{"compound": "Sc3Pd2Cu", "space_group": "P4/mmm", "system": "(110) surface, 9.2 Å film", "method": "r2SCAN+D3(BJ)", "workfunction [eV]": 3.5}
{"compound": "Pd4Au3Sn", "space_group": "I4/mmm, #139", "system": "(100) face, 4.2 Å thick layer", "method": "HSE12s", "workfunction [eV]": 4.8}
{"compound": "α-TiAu", "system": "(100) face, 6.6 Å thick layer", "method": "GGA-PBEsol", "workfunction [eV]": 3.9}
{"compound": "TiIrZnGa", "space_group": "F-43m, #216", "system": "(110) face, 10.8 Å thick layer", "method": "HISS+SOC", "workfunction [eV]": 4.6}
{"compound": "Bi2Sb2Te3", "space_group": "R-3m, #166", "system": "(11-20) face, 6.6 Å thick layer", "method": "PBEsol+D3(BJ)", "workfunction [eV]": 4.5}
{"compound": "RuIrCo3", "space_group": "Imm2", "system": "(010) surface, 3.5 Å film", "method": "vdW-DF-cx", "workfunction [eV]": 4.7}
{"compound": "Mg2NiO3", "space_group": "P-3m1, #164", "system": "(11-20) face, 8.9 Å thick layer", "method": "GGA-PBEsol", "workfunction [eV]": 3.7}
{"compound": "CaCu2GaGe", "space_group": "Imm2", "system": "(100) surface, 12.0 Å film", "method": "r²SCAN", "workfunction [eV]": 3.5}